{"formula": "ZrSi4C2Ge3", "sg": "R3m", "xc": "vdW-DF", "remark": "doubtful: it includes the strain energy of another functional's geometry", "formation energy from the elements [eV atom⁻¹]": 0.3}
{"formula": "As3InS3Se3", "sg": "R3m", "xc": "PBE+D3(BJ)", "formation energy from the elements [eV atom⁻¹]": -0.2}
{"formula": "Zr4CN3", "sg": "Pm-3m", "xc": "MACE-MPA-0 (machine-learned potential)", "formation energy from the elements [eV atom⁻¹]": -1.6}
{"formula": "NbTi2W3N6", "sg": "P3m1", "xc": "PET-OMAD-S (machine-learned potential)", "formation energy from the elements [eV atom⁻¹]": -1.0}
{"formula": "Lu2SbBi", "sg": "R-3m", "xc": "DFT (PBE)", "remark": "doubtful: it includes the strain energy of another functional's geometry", "formation energy from the elements [eV atom⁻¹]": -0.9}
{"formula": "SrCuNiAs2", "sg": "I-4m2", "xc": "SevenNet-0 (machine-learned potential)", "formation energy from the elements [eV atom⁻¹]": -0.6}
{"formula": "V2SSe2", "sg": "P-3m1", "xc": "PBE+D3(BJ)", "formation energy from the elements [eV atom⁻¹]": -0.4}
{"formula": "Ge2SbScTe5", "sg": "P3m1", "xc": "DFT-LDA", "formation energy from the elements [eV atom⁻¹]": -0.4}